Calculations on ordered Mg₀.₇₅Hg₀.₂₅O in Pmn2₁, No. 31 with DFT (r2SCAN) yield a first moment of the normalized magnesium partial phonon density of states of 350 1/cm, a first moment of the normalized mercury partial phonon density of states of 74 1/cm and a first moment of the normalized oxygen partial phonon density of states of 424 1/cm.
With r2SCAN+rVV10, we obtain for Sr2Bi in I4/mmm a phonon band centre of 82 1/cm, a Debye temperature ΘD based on the mean phonon frequency ⟨ω⟩ of 158 K, a largest gap in the vibrational density of states (VDOS) of 0 1/cm, an energy of zero-point lattice vibrations of 15.3 meV per atom and a mass-specific isochoric heat capacity at 298 K of 0.192 J g⁻¹ K⁻¹.
Calculations on (HNO3)(XeF2) in Pnma with r2SCAN+rVV10 yield a first moment of the normalized xenon partial phonon density of states of 109 1/cm, a first moment of the normalized nitrogen partial phonon density of states of 924 1/cm, a first moment of the normalized hydrogen partial phonon density of states of 1722 1/cm, a first moment of the normalized oxygen partial phonon density of states of 475 1/cm and a first moment of the normalized fluorine partial phonon density of states of 258 1/cm.
With DFT (r2SCAN), we obtain for aluminum orthoniobate in Pbcn, No. 60 a first moment of the normalized aluminum partial phonon density of states of 414 1/cm, a first moment of the normalized niobium partial phonon density of states of 243 1/cm and a first moment of the normalized oxygen partial phonon density of states of 480 1/cm.
With DFT (r2SCAN), we obtain for Bi2MgSnO6 in R3 a first moment of the normalized bismuth partial phonon density of states of 100 1/cm, a first moment of the normalized magnesium partial phonon density of states of 313 1/cm, a first moment of the normalized tin partial phonon density of states of 212 1/cm and a first moment of the normalized oxygen partial phonon density of states of 394 1/cm.
Calculations on ZrGe₂O₆ in P3̄1m, No. 162 with DFT (r2SCAN) yield a first moment of the normalized zirconium partial phonon density of states of 207 1/cm, a first moment of the normalized germanium partial phonon density of states of 290 1/cm and a first moment of the normalized oxygen partial phonon density of states of 492 1/cm.
With r2SCAN+rVV10, we obtain for La3MgAlSe7 in P63 a first moment of the normalized lanthanum partial phonon density of states of 102 1/cm, a first moment of the normalized magnesium partial phonon density of states of 228 1/cm, a first moment of the normalized aluminum partial phonon density of states of 319 1/cm and a first moment of the normalized selenium partial phonon density of states of 137 1/cm.
Calculations on GdSI in Pmmn, No. 59 with r2SCAN+rVV10 yield a first moment of the normalized gadolinium partial phonon density of states of 107 1/cm, a first moment of the normalized sulfur partial phonon density of states of 232 1/cm and a first moment of the normalized iodine partial phonon density of states of 73 1/cm.
Calculations on dipotassium hexaiodorhenate in P2₁/c, No. 14 with r2SCAN+rVV10 yield a first moment of the normalized potassium partial phonon density of states of 90 1/cm, a first moment of the normalized rhenium partial phonon density of states of 113 1/cm and a first moment of the normalized iodine partial phonon density of states of 80 1/cm.
With DFT (r2SCAN), we obtain for ordered ZnSn₀.₅Ge₀.₅N₂ in Pmn2₁, No. 31 a first moment of the normalized zinc partial phonon density of states of 185 1/cm, a first moment of the normalized tin partial phonon density of states of 189 1/cm, a first moment of the normalized germanium partial phonon density of states of 276 1/cm and a first moment of the normalized nitrogen partial phonon density of states of 563 1/cm.
Calculations on SnMnSb₂O₈ in Cmmm, No. 65 with r2SCAN+U yield a phonon band centre of 377 1/cm, a Debye temperature ΘD based on the mean phonon frequency ⟨ω⟩ of 724 K, a largest gap in the vibrational density of states (VDOS) of 9 1/cm, an energy of zero-point lattice vibrations of 70.2 meV per atom and a mass-specific isochoric heat capacity at 298 K of 0.410 J g⁻¹ K⁻¹.
Calculations on Cr₂MnSe₂S₂ in F4̄3m, No. 216 with DFT (r2SCAN) yield a first moment of the normalized manganese partial phonon density of states of 172 1/cm, a first moment of the normalized chromium partial phonon density of states of 229 1/cm, a first moment of the normalized selenium partial phonon density of states of 163 1/cm and a first moment of the normalized sulfur partial phonon density of states of 253 1/cm.